Calculated properties

AlN (aluminium nitride), Ir(Al), charge -1, spin 3/2, about C3v symmetry, nucleus: Al with 4 N at 1.89 Å, 5.12 Å from the atom with the most spin by HSE06 hybrid DFT (remark: the isotropic part lacks core polarization) => a_iso(²⁷Al) 3.00 MHz, ²⁷Al anisotropic hyperfine constant b (A∥ = a + 2b) 0.37 MHz
α-aluminum(III) oxide in No. 167, C(O)–C(O) complex, charge -1, spin 1/2, about C1 symmetry, nucleus: Al with 3 O at 1.79 to 1.84 Å and 2 C at 1.93 to 1.95 Å, 1.95 Å from the atom with the most spin by DD-PBE0 on HSE06 geometries (remark: the isotropic part lacks core polarization) => a_iso(²⁷Al) -1.69 MHz, ²⁷Al anisotropic hyperfine constant b (A∥ = a + 2b) 15.7 MHz